Relaxed structures from a DFT study of interstitial H near the interface of Hf0.5Zr0.5O2/SiO2 on Si(001)

They can include metastable forms and reference structures, such as a clean host or a free molecule. Learned potentials proposed many of the starting structures, and made any amorphous part.

A periodic cell (H9Hf34O260Si244Zr32, charge +1), relaxed in HSE06:
579
Lattice="10.8885 10.8885 0 -10.8885 10.8885 0 1.0861 -0.355 38.0228" pbc="T T T"
O -2.565 8.112 0.224
O -8.033 13.611 0.167
O 2.854 13.613 0.166
O -2.565 18.999 0.225
Si -1.422 9.264 0.268
Si -6.857 14.735 0.293
Si 4.031 14.736 0.291
Si -1.423 20.152 0.268
Si 1.596 1.724 0.42
Si 2.01 7.052 0.377
Si -6.779 9.39 0.434
Si 4.109 9.39 0.434
Si 1.595 12.613 0.419
Si 2.01 17.94 0.378
Si -3.68 6.968 0.502
Si -3.681 17.857 0.502
Si -1.709 3.571 0.622
Si -3.38 12.683 0.581
Si 7.508 12.683 0.581
Si -1.709 14.46 0.623
Si 0.247 8.145 1.549
Si 0.247 19.034 1.55
Si -8.059 10.941 1.627
Si 2.83 10.942 1.626
Si 3.027 5.458 1.722
Si -2.405 10.902 1.719
Si 8.483 10.902 1.718
Si -5.215 13.667 1.665
Si 5.672 13.668 1.663
Si 3.027 16.346 1.721
Si -2.576 5.382 1.808
Si -5.251 8.189 1.751
Si 5.638 8.189 1.751
Si -2.576 16.271 1.809
Si 0.103 2.758 1.858
Si 0.103 13.646 1.858
Si -1.099 6.792 2.998
Si -9.36 9.531 3.001
Si 1.528 9.532 3
Si -3.854 9.569 3.049
Si 7.035 9.569 3.049
Si -6.617 12.266 2.983
Si 4.272 12.267 2.981
Si -1.099 17.681 2.999
Si 1.559 4.156 3.069
Si -6.547 6.798 3.128
Si 4.341 6.799 3.128
Si 1.56 15.044 3.069
Si -1.105 1.29 3.194
Si -3.966 4.106 3.16
Si -1.105 12.179 3.194
Si -3.964 14.994 3.162
Si -2.543 2.706 4.434
Si 0.213 5.486 4.441
Si -7.977 8.188 4.386
Si -2.483 8.162 4.371
Si 2.911 8.19 4.385
Si -5.259 10.913 4.385
Si 5.63 10.915 4.384
Si -7.962 13.626 4.378
Si -2.54 13.594 4.437
Si 2.929 13.627 4.378
Si 0.214 16.375 4.441
Si -2.482 19.052 4.37
Si -5.247 5.466 4.537
Si -10.633 10.833 4.495
Si 0.256 10.834 4.496
Si -5.247 16.354 4.537
Si -1.162 4.09 5.768
Si 4.248 4.081 5.801
Si -3.833 6.834 5.802
Si 1.566 6.845 5.778
Si 7.056 6.836 5.801
Si -6.605 9.541 5.759
Si -1.153 9.495 5.794
Si 4.284 9.544 5.758
Si -3.908 12.25 5.779
Si -9.286 12.259 5.785
Si 1.606 12.259 5.785
Si 6.98 12.25 5.779
Si -1.157 14.978 5.771
Si 4.251 14.969 5.802
Si 1.568 17.731 5.779
Si -1.153 20.384 5.795
Si 0.203 2.724 7.124
Si 2.906 5.472 7.133
Si -5.23 8.188 7.135
Si 5.66 8.193 7.133
Si -2.528 10.882 7.11
Si 8.362 10.885 7.111
Si -5.256 13.615 7.135
Si 0.214 13.616 7.128
Si 5.638 13.619 7.137
Si 2.91 16.36 7.134
Si -2.499 5.448 7.162
Si 0.205 8.157 7.165
Si -7.941 10.903 7.156
Si 2.951 10.907 7.158
Si -2.497 16.338 7.16
Si 0.206 19.045 7.164
Si -1.177 1.359 8.474
Si -3.89 4.082 8.496
Si 1.542 4.118 8.475
Si -6.595 6.808 8.49
Si -1.149 6.808 8.535
Si 4.29 6.815 8.483
Si -9.32 9.528 8.497
Si -3.864 9.543 8.498
Si 1.57 9.53 8.495
Si 7.025 9.548 8.498
Si -1.171 12.247 8.466
Si -6.581 12.267 8.518
Si 4.316 12.268 8.52
Si -3.893 14.972 8.488
Si 1.562 15.001 8.487
Si -1.146 17.694 8.534
Si 2.923 2.778 9.814
Si 5.643 5.448 9.849
Si 0.167 10.87 9.827
Si 11.051 10.864 9.828
Si -2.544 13.593 9.838
Si 2.96 13.677 9.834
Si -5.239 5.447 9.86
Si 0.2 5.441 9.884
Si -7.939 8.18 9.855
Si -2.528 8.175 9.879
Si 2.95 8.184 9.856
Si 8.367 8.18 9.874
Si -5.205 10.904 9.861
Si 5.698 10.917 9.866
Si 8.346 13.596 9.855
Si 0.214 16.333 9.882
Si 1.549 1.377 11.073
Si 1.574 12.263 11.064
Si -1.208 4.084 11.199
Si 4.269 4.122 11.229
Si -3.902 6.815 11.224
Si 1.574 6.827 11.209
Si 6.978 6.823 11.211
Si -6.538 9.53 11.2
Si 4.359 9.538 11.188
Si -1.199 14.959 11.178
Si 1.586 17.709 11.219
Si -1.185 9.54 11.261
Si 9.702 9.535 11.27
Si -3.866 12.246 11.266
Si 7.027 12.248 11.29
Si 4.322 14.995 11.272
Si 0.166 2.652 12.436
Si -7.937 10.964 12.396
Si 2.98 10.978 12.402
Si 0.201 13.559 12.42
Si -2.517 16.369 12.548
Si -2.554 5.461 12.58
Si 2.944 5.522 12.602
Si -5.21 8.18 12.636
Si 0.212 8.173 12.581
Si 5.683 8.193 12.633
Si -5.294 13.587 12.585
Si 2.978 16.416 12.604
Si 0.22 19.057 12.583
Si -2.594 10.832 12.69
Si 8.333 10.853 12.7
Si 5.683 13.625 12.664
Si 1.521 4.045 13.708
Si 1.691 9.59 13.73
Si 1.556 14.935 13.707
Si -9.229 9.604 13.754
Si -4.099 15.171 13.835
Si -1.161 6.815 13.934
Si -1.031 12.128 13.856
Si -6.637 12.194 13.929
Si 4.286 12.206 13.932
Si 9.782 12.212 13.936
Si 4.214 6.964 14.032
Si 7.013 15.013 14.04
Si -1.156 17.703 13.951
Si -6.633 6.927 14.061
Si -3.891 9.469 14.167
Si 7.008 9.483 14.155
H -3.277 14.222 14.792
Si 2.611 2.526 15.07
Si 0.043 5.182 15.072
Si 2.634 13.41 15.079
Si 0.082 16.077 15.067
Si 0.556 0.188 15.173
Si -2.164 2.966 15.204
Si -7.614 8.782 15.227
Si 3.284 8.803 15.235
Si -5.795 10.407 15.233
Si 5.109 10.413 15.24
Si 0.612 11.041 15.162
Si -5.035 5.77 15.331
Si 5.783 5.848 15.332
Si -1.859 13.625 15.367
Si -2.638 7.84 15.481
Si 8.237 7.85 15.48
O 1.555 1.403 15.599
O 1.55 12.299 15.593
O -1.047 4.085 15.668
O -1.005 14.948 15.683
O -3.824 6.768 15.775
O 7.058 6.758 15.76
H 0.836 5.804 16.154
H 0.851 16.693 16.166
O 3.053 3.324 16.41
O 3.041 14.22 16.421
O 8.186 13.087 16.54
O 0.341 10.251 16.566
H 5.392 10.839 16.639
H -5.515 10.853 16.628
O 0.327 21.151 16.577
O 5.098 5.429 16.735
O 2.511 8.672 16.701
O -2.536 12.961 16.658
O 5.119 16.304 16.738
O 2.5 19.559 16.696
O -1.961 8.096 16.959
O -1.982 18.983 16.962
Si 1.305 9.374 17.559
Si 1.299 20.269 17.554
O -4.332 14.472 17.743
O 6.512 14.481 17.902
Si 2.609 3.374 17.967
O -0.823 5.931 18.002
Si 7.882 13.63 18.036
Si 2.6 14.282 17.978
O -0.83 16.831 18.002
O 1.105 4.009 18.103
Si -2.986 13.637 18.084
O 1.086 14.904 18.105
Si -5.529 15.513 18.11
Si 5.332 15.555 18.147
Si -1.084 7.516 18.212
O 0.351 8.261 18.229
Si -1.093 18.418 18.213
O 0.342 19.155 18.223
O -1.633 3.493 18.503
O -1.637 14.417 18.544
O 3.891 4.151 18.625
O -8.228 12.782 18.575
O 2.66 12.8 18.584
O 3.849 15.093 18.641
Si -0.359 4.516 18.664
O -8.909 10.267 18.718
O 1.978 10.279 18.712
Si -0.353 15.436 18.693
O 7.455 12.439 19.012
O -3.493 12.516 19.092
O 6 5.507 19.297
O -4.95 5.594 19.322
O -1.859 7.762 19.638
Si -8.818 11.655 19.557
Si 2.072 11.664 19.557
O -1.864 18.659 19.641
O 0.568 1.264 19.927
O 0.57 12.161 19.929
O -4.243 10.138 20.016
O 6.65 10.117 20.006
O -0.154 4.763 20.235
Si -3.368 11.482 20.323
Si 7.527 11.468 20.291
O -0.137 15.687 20.256
O -1.768 11.193 20.434
O 9.121 11.168 20.463
Si -4.508 5.237 20.843
Si -4.496 16.099 20.844
O -7.944 11.503 20.898
O 2.945 11.505 20.895
Si -0.505 1.045 21.09
O -3.06 4.593 21.113
Si -0.507 11.94 21.089
O -3.052 15.459 21.134
Si -1.676 8.02 21.237
Si -1.678 18.911 21.241
Hf -4.889 8.844 21.348
Hf 5.999 8.836 21.341
O -4.521 6.712 21.531
O 6.369 6.699 21.501
O -5.599 15.08 21.483
O 5.29 15.09 21.483
O -0.495 8.974 21.588
O -0.497 19.861 21.6
O 3.267 5.788 21.717
O -3.786 12.115 21.731
O 7.08 12.123 21.686
O 3.264 16.68 21.723
O -0.855 2.435 21.916
Zr -1.16 4.496 21.852
O -6.733 8.268 21.934
O 4.153 8.264 21.925
O -0.853 13.329 21.917
Zr -1.152 15.387 21.869
O -3.016 8.61 22.045
O -1.551 6.623 22.101
O 7.867 8.603 22.05
O -1.555 17.51 22.097
O 2.87 3.176 22.215
Si 3.901 4.399 22.249
O 1.563 7.716 22.195
O 2.87 14.066 22.215
O 1.565 18.609 22.201
Si 3.901 15.29 22.25
O 0.129 0.299 22.382
Si 3.03 7.215 22.422
O 0.115 11.187 22.381
Si 3.03 18.107 22.428
O -5.466 10.293 22.641
O 5.421 10.292 22.627
Hf -7.737 11.959 22.817
Hf 3.15 11.961 22.815
O 0.402 4.813 23.189
Zr 0.696 9.25 23.156
O 0.408 15.707 23.198
Zr 0.698 20.141 23.163
O -8.299 9.997 23.32
O 2.587 9.998 23.311
Zr -3.296 6.67 23.374
Zr -3.296 17.56 23.37
Hf -4.3 11.764 23.614
Hf 6.589 11.77 23.581
O -5.992 12.845 23.63
O 4.896 12.846 23.619
O 1.593 1.845 23.759
O 1.59 12.735 23.755
O 3.849 4.628 23.901
O -4.413 5.052 23.873
O 3.85 15.515 23.904
O -4.412 15.942 23.87
Hf -0.449 1.574 23.989
O -2.027 4.903 23.973
Hf -0.449 12.461 23.995
O 8.415 12.898 24.045
O -2.023 15.791 23.974
O 3.353 7.236 24.091
O -5.004 7.642 24.101
O 5.883 7.642 24.087
O -2.471 12.899 24.063
O 3.353 18.124 24.098
Hf 1.853 3.852 24.226
Zr -6.449 9.227 24.187
Zr 4.439 9.231 24.177
Hf 1.856 14.74 24.232
O 0.587 7.854 24.715
O 0.587 18.742 24.722
Zr -0.456 6.048 24.788
O -2.158 7.472 24.839
O -0.253 10.66 24.8
O 10.635 10.661 24.799
Zr -0.455 16.937 24.796
O -2.161 18.357 24.838
O 6.242 10.186 24.946
Hf 5.045 5.955 25.041
O -4.648 10.18 24.966
Hf 5.047 16.842 25.045
O -7.174 11.237 25.129
O 3.713 11.237 25.119
Zr -3.376 14.537 25.078
Zr 7.513 14.535 25.075
O 0.119 3.091 25.31
O 0.122 13.978 25.313
O 1.393 5.504 25.501
O 1.393 16.391 25.51
O -4.309 12.601 25.593
O 6.581 12.6 25.576
Zr -6.347 13.111 25.788
Zr 4.546 13.108 25.78
O 2.709 3.033 25.95
O 2.712 13.917 25.951
O -5.299 14.939 25.978
O 5.591 14.935 25.98
Hf 2.153 7.34 26.07
O -7.183 8.792 26.092
O 3.705 8.793 26.082
Hf 2.155 18.228 26.076
O -4.178 6.289 26.38
O 6.707 6.293 26.378
O 3.765 6.067 26.569
O -2.262 9.773 26.596
O 8.628 9.77 26.589
O 3.767 16.954 26.573
O -1.094 6.016 26.663
O -1.097 16.905 26.667
Hf -2.58 7.597 26.849
Hf 8.307 7.6 26.849
Hf -0.352 10.461 26.848
Hf 10.537 10.461 26.846
Zr -4.059 10.649 26.84
Zr 6.832 10.653 26.82
O 1.467 0.798 26.927
O 1.272 9.139 26.936
O 1.468 11.686 26.926
O 1.273 20.028 26.939
O -2.897 3.767 26.973
Zr -7.863 10.49 26.981
Zr 3.026 10.49 26.975
O -2.898 14.66 26.975
O -0.945 1.488 27.122
O -0.944 12.377 27.126
Hf 0.931 2.736 27.217
Hf 0.932 13.624 27.221
O -6.177 11.796 27.408
O 4.714 11.792 27.399
O -4.354 8.809 27.636
O 6.531 8.817 27.63
Zr -4.385 4.939 27.953
Zr -4.388 15.833 27.953
O 1.9 6.892 28.11
O -0.922 7.932 28.11
O 1.904 17.783 28.115
O -0.923 18.821 28.112
O -3.61 12.047 28.249
O 7.277 12.046 28.239
O -0.496 3.938 28.268
O -0.496 14.828 28.27
O 2.251 3.777 28.393
O 2.251 14.667 28.394
Hf -2.01 13.415 28.463
Hf 8.879 13.412 28.461
O -5.971 14.561 28.503
O 4.918 14.559 28.506
Zr 3.355 5.489 28.561
O -2.86 6.187 28.607
Zr 3.358 16.376 28.563
O -2.864 17.08 28.608
Hf -0.928 5.878 28.826
Hf -0.931 16.768 28.83
O -5.678 6.411 28.919
O 5.207 6.415 28.915
O -0.27 10.345 28.936
O 10.617 10.346 28.935
O -8.119 9.722 28.959
O 2.773 9.719 28.952
Zr 0.824 8.528 29.056
Zr 0.822 19.417 29.058
Zr -5.278 12.793 29.271
Zr 5.611 12.788 29.269
O 0.916 1.88 29.439
O 0.917 12.768 29.439
Hf -5.106 8.338 29.47
Hf 5.781 8.344 29.465
O -3.59 14.37 29.483
O 7.299 14.367 29.482
O -5.478 10.469 29.699
O 5.409 10.474 29.702
O -7.144 12.403 29.969
O 3.742 12.401 29.964
O 0.185 6.946 30.197
O 0.184 17.834 30.199
Hf 2.358 2.97 30.283
O -1.632 12.775 30.346
O 9.255 12.772 30.345
Hf 2.359 13.859 30.283
O 2.907 5.102 30.447
O 2.907 15.99 30.448
O -3.502 8.218 30.467
O 7.383 8.222 30.465
Hf -7.267 10.373 30.594
Hf 3.617 10.373 30.591
Zr -0.002 11.387 30.661
Zr 10.886 11.387 30.661
O -1.336 4.67 30.829
O -1.337 15.56 30.829
O -6.46 8.488 30.98
O 4.428 8.49 30.977
O 0.899 9.371 30.969
O 0.893 20.258 30.971
O -5.039 13.407 31.332
O 5.849 13.405 31.331
Zr -2.966 14.148 31.49
Zr 7.923 14.148 31.488
O 1.973 0.863 31.68
O 1.062 3.698 31.732
O 1.973 11.753 31.68
O 1.062 14.587 31.732
Si -0.301 4.51 32.046
Si -3.164 8.427 32.029
Si 7.723 8.429 32.026
Si -0.301 15.399 32.046
O 3.507 3.387 32.148
O 3.507 14.274 32.147
O -3.801 4.955 32.176
Hf 0.282 7.873 32.226
O -3.8 15.844 32.178
Hf 0.28 18.761 32.227
O 2.411 7.223 32.341
O -1.704 7.871 32.287
O 2.41 18.111 32.343
O -1.706 18.759 32.285
O -3.41 9.975 32.398
O 7.478 9.976 32.397
O -1 11.018 32.373
O 9.888 11.02 32.375
Zr 2.521 5.194 32.551
Si -6.056 13.498 32.603
Si 4.833 13.498 32.602
Zr 2.521 16.082 32.552
O 0.352 5.825 32.702
O -3.072 12.615 32.721
O 7.815 12.616 32.721
O 0.351 16.713 32.703
O -7.661 9.853 32.773
O 3.227 9.853 32.772
O -4.363 7.617 32.859
O 6.524 7.618 32.857
O 4.754 5.976 33.048
Hf -6.816 7.968 33.039
Hf 4.073 7.969 33.037
Si -2.472 11.155 33.016
Si 8.416 11.156 33.016
O -6.62 12.019 32.982
O 4.269 12.018 32.982
O 4.754 16.864 33.049
Si -8.129 11.374 33.072
Si 2.76 11.375 33.072
O -1.097 3.606 33.168
Si -4.49 5.968 33.194
Si 6.398 5.969 33.193
O -1.097 14.494 33.168
O -5.457 14.213 33.94
O 5.431 14.213 33.939
O 0.31 8.722 34.021
O 0.308 19.61 34.021
O 1.936 0.791 34.392
O 1.936 11.68 34.391
O 2.45 5.24 34.506
O 2.449 16.128 34.507
O -3.682 5.856 34.605
O -2.626 10.972 34.637
O 8.261 10.972 34.637
O -3.684 16.747 34.605
Si -0.886 3.447 34.823
Si -0.887 14.335 34.823
O 3.431 7.652 34.901
O 3.43 18.54 34.903
O 0.635 2.889 35.178
O 0.635 13.777 35.177
O -1.611 7.468 35.346
O -2.077 13.402 35.349
O 8.812 13.402 35.348
O -1.612 18.356 35.347
O 3.493 2.539 35.43
O -1.242 4.914 35.386
O 3.493 13.428 35.429
O -1.244 15.803 35.386
Si 1.966 1.952 35.532
Si 2.463 6.493 35.528
Si -0.121 8.15 35.454
Si 1.966 12.841 35.531
Si -5.772 13.691 35.465
Si 5.116 13.691 35.464
Si 2.462 17.381 35.529
Si -0.122 19.038 35.455
Si -2.387 6.066 35.57
O -4.676 12.477 35.61
O 6.212 12.478 35.61
Si -2.388 16.955 35.571
Si -3.066 12.148 35.65
Si 7.822 12.148 35.65
O 0.958 7.009 35.829
O 0.956 17.897 35.83
O -0.079 9.229 36.699
O -5.45 14.69 36.716
O 5.437 14.692 36.715
O -0.08 20.118 36.7
O 1.882 1.256 36.994
O 2.891 5.92 36.989
O 1.881 12.145 36.993
O 2.889 16.808 36.99
O -3.01 6.004 37.069
O -3.011 16.892 37.07
H -5.047 9.608 37.247
H 5.842 9.609 37.248
O -2.732 11.695 37.155
O 8.157 11.695 37.155
H -0.143 3.642 37.316
H -0.143 14.531 37.317
O -6.78 7.907 37.99
O 4.109 7.907 37.99
